Simulation summary

r2SCAN+rVV10 run on Mo_5/α-cristobalite SiO2(101) with 4.9 single Si–OH groups per nm², energetically best mounded or standing shape (remark: may include a change of the surface itself) finished: shortest Mo-Mo bond length in the cluster = 2.23 Å, shortest interatomic distance to O in the surface = 2.13 Å, total Bader charge of the cluster = 0.88 e, cluster net spin magnetic moment from Hirshfeld analysis = 0.0 μB, metal–support adhesion energy of the whole cluster, with the free cluster held in its adsorbed shape (positive if bound) = 2.93 eV
r2SCAN+rVV10 run on a 2-atom Mo cluster on bare β-Si3N4(0001), lowest flat-lying form (remark: the surface is metastable, as it has a lower form; the flat form isn't level) finished: shortest Mo-Mo bond length in the cluster = 2.18 Å, shortest interatomic distance to N in the surface = 1.99 Å, total Bader charge of the cluster = 1.62 e, cluster net spin magnetic moment from Hirshfeld analysis = 0.4 μB, metal–support adhesion energy of the whole cluster, with the free cluster held in its adsorbed shape (positive if bound) = 7.73 eV
r2SCAN+rVV10 run on a 6-atom Mo cluster on Cu(111), lowest flat-lying form finished: shortest Mo-Mo bond length in the cluster = 2.14 Å, shortest interatomic distance to Cu in the surface = 2.57 Å, total Bader charge of the cluster = 1.11 e, cluster net spin magnetic moment from Hirshfeld analysis = 0.0 μB, metal–support adhesion energy of the whole cluster, with the free cluster held in its adsorbed shape (positive if bound) = 11.74 eV